First-principles data

## MgAu2Ga in P63/mmc, r2SCAN structure
r2SCAN+SOC + Boltzmann transport with a constant mean free path results
remark: the same calculation in r2SCAN missed its lab check; so anisotropic that a polycrystal's value can lie far from the mean
low-field Hall coefficient R0 for H ∥ a at T = 295 K: 4.26 ×10⁻¹⁰ m³/C
ordinary weak-field Hall coefficient at 295 K with the field along the c axis (negative for electron-like carriers): 1.13 ×10⁻¹⁰ m³/C
directional mean of the ordinary Hall coefficient for ωcτ ≪ 1 at 295 K (RH < 0 for electrons): 3.22 ×10⁻¹⁰ m³/C

## gaseous ZnEtPh, name: ethyl(phenyl)zinc
ωB97M-V//ωB97X-D3(BJ) results
remark: not checked against measurements
vertical ionization energy: 8.86 eV
adiabatic ionization energy (AIE): 8.43 eV

## isolated neutral Na–In diatomic system, lowest electronic state found, head-on collision, by centre-of-mass energy
scalar-relativistic Hartree-Fock results
remark: not checked against measurements
distance of closest approach at 1000 eV: 0.509 Å
distance of closest approach at 3000 eV: 0.3385 Å

## non-crystalline In–Ga–Zn oxide with [In]:[Ga]:[Zn] = 1:1:2, O atom (bonded to 1 Ga and 2 Zn; 3.71 Å from the defect) at interstitial H (charge -1; as a hydroxyl; nearest metals Ga at 2.3 Å, Zn at 2.4 Å, Zn at 2.5 Å, Zn at 2.5 Å and In at 3.1 Å)
HSE06 on r2SCAN geometries results
remark: such values missed their lab check; a learned potential made the glass; it may ionize in a larger cell; metals trap two of the electrons, and in HSE06 such forms are almost never as stable as charge +1
¹⁷O quadrupole coupling constant (C_Q): 5.22 MHz